Q: What does vdW-DF2 give for NH2 adsorbed on Ru(0001), with a full layer of H in fcc hollows (coverage 0.99 per nm², intact) (remark: at best metastable, as a reacted form is lower in r2SCAN+rVV10; a bond of the surface opens)?
A: The shortest bond from adsorbate N to surface Ru is 2.16 Å.